[r2SCAN meta-GGA] BiBa₃O [R3̄m]: average DOS within approximately ±0.4 eV of the Fermi level = 0.519 states/eV per atom
[r2SCAN+rVV10] Si₃CGe₂ [P3m1]: average DOS within approximately ±0.4 eV of the Fermi level = 0.103 states/eV per atom
[vdW-DF3-opt2] ZrSc₃O [Pm3̄m]: average DOS within approximately ±0.4 eV of the Fermi level = 1.280 states/eV per atom
[r2SCAN meta-GGA] ordered Ba₀.₇₅Sr₀.₂₅ [P6̄m2]: average DOS within approximately ±0.4 eV of the Fermi level = 1.684 states/eV per atom
[HSE06 hybrid DFT] Ta7VC8 [P-1], B substituting for C (site 4 of 4), 1 in 16: average DOS within approximately ±0.4 eV of the Fermi level = 0.278 states/eV per atom
[r2SCAN+D4] La₄SbP₂Se [P2/m], neutral interstitial P, 32-atom cell: average DOS within approximately ±0.4 eV of the Fermi level = 0.322 states/eV per atom
[HSE06 hybrid DFT] Mg2Fe3P [R-3m], neutral Mg-on-Fe antisite, 24-atom cell (remark: not the ground state; doubtful: the cells may be in different spin or electronic states, so their differences needn't come from the stated change): average DOS within approximately ±0.4 eV of the Fermi level = 0.318 states/eV per atom, spin polarisation in the vicinity of the Fermi level = -18.58 %, total magnetization of the cell = 27.18 Bohr magnetons
[DFT-LDA] ScNi2Al3 [P63/mmc]: average DOS within approximately ±0.4 eV of the Fermi level = 0.437 states/eV per atom
[optB88-vdW] In₂Se [P6₃/mmc], Pb-on-In substitution, 1 in 16: average DOS within approximately ±0.4 eV of the Fermi level = 0.357 states/eV per atom
[r2SCAN meta-GGA] ZrHfCN [I4̄m2], P-on-C substitution, 1 in 8: average DOS within approximately ±0.4 eV of the Fermi level = 0.244 states/eV per atom
[mBEEF] Nb4N5 [I4/m], Sn substituting for Nb, 1 in 16: average DOS within approximately ±0.4 eV of the Fermi level = 0.201 states/eV per atom
[r2SCAN meta-GGA] Al₃Ni₂Co [P4/mmm], neutral antisite Co on the Al sublattice (site 2 of 3), 48-atom cell: average DOS within approximately ±0.4 eV of the Fermi level = 0.443 states/eV per atom, spin polarisation in the vicinity of the Fermi level = -1.30 %, total magnetization of the cell = 8.067 Bohr magnetons, highest spin magnetic moment among all atomic sites = 2.081 Bohr magnetons
[DFT-LDA] AlCu₄Ca₂Ge₃ [P4̄m2]: average DOS within approximately ±0.4 eV of the Fermi level = 0.392 states/eV per atom
[DFT (PBEsol)] WMo2C3 [P-62m], neutral B interstitial, 36-atom cell: average DOS within approximately ±0.4 eV of the Fermi level = 0.164 states/eV per atom
[rev-vdW-DF2] SnPt₂La₅ [Fmmm], neutral antisite La on the Pt sublattice (site 1 of 2), 32-atom cell: average DOS within approximately ±0.4 eV of the Fermi level = 1.042 states/eV per atom
[r2SCAN meta-GGA] Zr2PtNiGe4 [Pm]: average DOS within approximately ±0.4 eV of the Fermi level = 0.418 states/eV per atom
[DFT (PBEsol)] Pd₃S [Cmcm], Cd-on-Pd substitution (10-fold site), 1 in 24: average DOS within approximately ±0.4 eV of the Fermi level = 0.514 states/eV per atom
[BEEF-vdW] Hf2V3Fe [P63/mmc]: average DOS within approximately ±0.4 eV of the Fermi level = 1.047 states/eV per atom
[DFT (PBEsol)] TiCu6GeSe8 [I-4m2], neutral Cu-on-Se antisite (next to 3 Cu and 1 Ge), 32-atom cell: average DOS within approximately ±0.4 eV of the Fermi level = 0.505 states/eV per atom
[r2SCAN meta-GGA] Ga₂Au₂PdNiPt₂ [P4mm]: average DOS within approximately ±0.4 eV of the Fermi level = 0.306 states/eV per atom, mixing enthalpy with respect to P4mm PtPdAuGa and P4mm PtNiAuGa = 17.66 meV/atom
[r2SCAN meta-GGA] NbIrZn [P-62m], Li substituting for Zn, 1 in 9: average DOS within approximately ±0.4 eV of the Fermi level = 0.644 states/eV per atom
[AM05] Pd₃S₄ [Fd3̄m], Se-on-S substitution, 1 in 32: average DOS within approximately ±0.4 eV of the Fermi level = 0.457 states/eV per atom
[r2SCAN+rVV10] W₃TaS₂Se₆ [Pmm2], Br-on-Se substitution (site 1 of 3), 1 in 12: average DOS within approximately ±0.4 eV of the Fermi level = 0.240 states/eV per atom
[EV93] Cu₄PdSb [F4̄3m], neutral antisite Sb on the Pd sublattice, 24-atom cell: average DOS within approximately ±0.4 eV of the Fermi level = 0.306 states/eV per atom
[HSE06 hybrid DFT] Ga₂In₂Ca [I4/mmm], neutral interstitial Ca, 25-atom cell: average DOS within approximately ±0.4 eV of the Fermi level = 0.327 states/eV per atom
[MVS] Pd₄Pt₂La₂B [I4/mmm]: average DOS within approximately ±0.4 eV of the Fermi level = 0.341 states/eV per atom
[WC] NiTaSi [P6̄2m]: average DOS within approximately ±0.4 eV of the Fermi level = 0.682 states/eV per atom
[HSE06 hybrid DFT] Ga₂In₅As₂Sb₅ [R3m], neutral vacant Sb site (site 1 of 5), 42-atom cell: average DOS within approximately ±0.4 eV of the Fermi level = 0.076 states/eV per atom
[mBEEF] Ga₃PtZr₂ [P6₃/mmc]: average DOS within approximately ±0.4 eV of the Fermi level = 0.731 states/eV per atom
[r2SCAN+SOC] Al₆Pt₄Ca [P6̄m2]: average DOS within approximately ±0.4 eV of the Fermi level = 0.354 states/eV per atom
[DFT (PBEsol)] Nb3Rh [P4/mmm]: average DOS within approximately ±0.4 eV of the Fermi level = 0.892 states/eV per atom
[r2SCAN meta-GGA] TaTi₇C₄ [R3m], neutral vacant C site (next to 6 Ti), 24-atom cell: average DOS within approximately ±0.4 eV of the Fermi level = 0.684 states/eV per atom